Calculated properties

* Si in Fd-3m, interstitial W at the perfect 60° dislocation, Burgers vector 1/2⟨110⟩, line along ⟨110⟩, glide plane (111), core structure: glide set, with a 5/7 ring and its core atoms paired along the line, one defect per 15.4 Å of line: r²SCAN (remark: not checked against measurements) transition level above the bulk valence band (+1/0, in the bulk) 0.12 eV
* cubic gallium(III) phosphide in F-43m, substitutional C on the P site at the Ga core of the Lomer edge dislocation, Burgers vector 1/2⟨110⟩, line along ⟨110⟩, glide plane (001), core structure: 5/7 ring, one defect per 15.4 Å of line: r²SCAN (remark: not checked against measurements; includes the potential of a charged line, which depends on the cell; the crystal between the cell's cores is strongly sheared) transition level above the bulk valence band (+1/-1, at the core) 0.55 eV
* cubic aluminium arsenide in F-43m, Be on Al's site at the As core of the perfect 60° dislocation, Burgers vector 1/2⟨110⟩, line along ⟨110⟩, glide plane (111), core structure: glide set, with a 5/7 ring and a single period, one defect per 16.1 Å of line: HSE06 on r²SCAN geometries (remark: not checked against measurements; includes the potential of a charged line, which depends on the cell) transition level above the bulk valence band (+1/-1, at the core) 1.16 eV
* cubic gallium(III) arsenide in F-43m, substitutional Si on the As site at the Ga core of the Lomer edge dislocation, Burgers vector 1/2⟨110⟩, line along ⟨110⟩, glide plane (001), core structure: 5/7 ring, one defect per 16.0 Å of line: HSE06 on r²SCAN geometries (remark: not checked against measurements; includes the potential of a charged line, which depends on the cell; the crystal between the cell's cores is strongly sheared) transition level above the bulk valence band (+1/-1, at the core) 0.37 eV
* hexagonal carborundum in P63mc, gallium on the silicon sublattice at a threading edge dislocation with b = 1/3⟨11-20⟩, 4H polytype, Burgers vector 1/3⟨11-20⟩, line along [0001], glide plane (1-100), lowest core structure found, one defect per 10.1 Å of line: r²SCAN (remark: not checked against measurements) transition level above the bulk valence band (0/-1, at the core) 1.04 eV, transition level above the bulk valence band (0/-1, in the bulk) 0.11 eV
* cubic zinc(II) sulfide in F-43m, P_S at the perfect screw dislocation, Burgers vector 1/2⟨110⟩, line along ⟨110⟩, core structure: shuffle set, in the middle of a six-membered ring, one defect per 15.2 Å of line: r²SCAN (remark: not checked against measurements) transition level above the bulk valence band (+1/-1, at the core) 0.82 eV, transition level above the bulk valence band (0/-1, in the bulk) 0.46 eV
* cubic indium(III) phosphide in F-43m, arsenic on the indium sublattice at the In-core 30° Shockley partial dislocation, Burgers vector 1/6⟨112⟩, line along ⟨110⟩, glide plane (111), core structure: glide set, with its core atoms paired along the line, one defect per 16.7 Å of line: HSE06 on r²SCAN geometries (remark: not checked against measurements; includes the potential of a charged line, which depends on the cell) transition level above the bulk valence band (+2/+1, at the core) 1.13 eV, transition level above the bulk valence band (+1/0, at the core) 1.25 eV
* cubic zinc(II) selenide in F-43m, Cu substituting for Zn at the Se core of a 30° Shockley partial, Burgers vector 1/6⟨112⟩, line along ⟨110⟩, glide plane (111), lowest core structure found, one defect per 16.0 Å of line: HSE06 on r²SCAN geometries (remark: not checked against measurements; includes the potential of a charged line, which depends on the cell) transition level above the bulk valence band (+1/-1, at the core) 1.38 eV
* hexagonal gallium(III) nitride in P63mc, F substituting for N at a mixed (a+c) threading dislocation, Burgers vector 1/3⟨11-23⟩, line along [0001], glide plane (1-100), lowest core structure found, one defect per 10.4 Å of line: r²SCAN (remark: not checked against measurements) transition level above the bulk valence band (+2/0, at the core) 1.28 eV, transition level above the bulk valence band (+2/0, in the bulk) 2.10 eV
* cubic aluminium antimonide in F-43m, cadmium on the aluminum sublattice at the Al-core 30° Shockley partial dislocation, Burgers vector 1/6⟨112⟩, line along ⟨110⟩, glide plane (111), core structure: glide set, with its core atoms paired along the line, one defect per 17.5 Å of line: HSE06 on r²SCAN geometries (remark: not checked against measurements; includes the potential of a charged line, which depends on the cell) transition level above the bulk valence band (+1/-1, at the core) 0.75 eV